First-principles data

Compound; Symmetry; System; Method; Remark; Result
Si7C; Pm; +1% biaxial strain in the (100) plane; rSCAN; -; density of states within about 0.2 eV of the Fermi level 0.050 states/eV per atom
BaSnBi2; No. 63; +3% biaxial strain in the (100) plane, other dimensions held; r2SCAN; -; "density of states within about 0.2 eV of the Fermi level 0.458 states/eV per atom; energy relative to the unstrained cell 13.15 meV/atom; mean in-plane stress, positive in tension 1.965 GPa"
RhSbS; Pmn21; +1.5% uniaxial strain along [100]; PBEsol; -; "density of states within about 0.2 eV of the Fermi level 0.040 states/eV per atom; energy relative to the unstrained cell 1.681 meV/atom; uniaxial stress, positive in tension 2.026 GPa"
Ir3Au; No. 166; -; LDA; -; "density of states within about 0.2 eV of the Fermi level 0.933 states/eV per atom; mean Fermi velocity 5.179 10⁵ m/s"
YRu2NiGa4; No. 166; on the lattice of YCo2NiGa4; PBEsol; -; "density of states within about 0.2 eV of the Fermi level 0.469 states/eV per atom; shear modulus (Hill average) 65.69 GPa; Young's modulus (Hill average) 175.2 GPa; elastic constant C11 328.2 GPa; elastic constant C12 153.5 GPa; elastic constant C13 132.4 GPa"
Pt4FeZn3; No. 139; -; r2SCAN; -; "density of states within about 0.2 eV of the Fermi level 0.232 states/eV per atom; spin polarisation near the Fermi level -17.45 %; largest spin moment on one atom 3.413 μB"
W2RuNi2Si4; P3m1; -; r2SCAN+rVV10; -; density of states within about 0.2 eV of the Fermi level 0.405 states/eV per atom
Ba2NiAg3Si2; No. 156; on the lattice of Ba2NiCu3Si2; r2SCAN+rVV10; -; density of states within about 0.2 eV of the Fermi level 0.420 states/eV per atom
PuPt2Si2; No. 129; -; PBEsol+SOC; not the ground state; "density of states within about 0.2 eV of the Fermi level 1.650 states/eV per atom; largest spin moment on one atom 4.576 μB; largest orbital moment on one atom, in size 2.939 μB"
ZrNiAs; No. 63; -; vdW-DF-cx; -; density of states within about 0.2 eV of the Fermi level 0.793 states/eV per atom
Y2TeS; No. 166; -; HSE06; -; "density of states within about 0.2 eV of the Fermi level 0.241 states/eV per atom; mean Fermi velocity 3.998 10⁵ m/s; shear modulus (Hill average) 38.78 GPa; Young's modulus (Hill average) 99.92 GPa; energy relative to the P63/mmc structure 39.34 meV/atom; Poisson's ratio (Hill average) 0.288"
Zr2VSb; No. 123; on the lattice of Zr2NbSb; PBEsol; -; "density of states within about 0.2 eV of the Fermi level 0.827 states/eV per atom; mean Fermi velocity 2.945 10⁵ m/s"